Calculated properties

Formula, Symmetry, Case, Theory, D(E) averaged from about 0.4 eV below to about 0.4 eV above E_F [states/eV per atom]
LiZnGa2, P2/m, -, r2SCAN, 0.254
W3ReS8, P-6m2, under 1.5 GPa, PBE, 0.247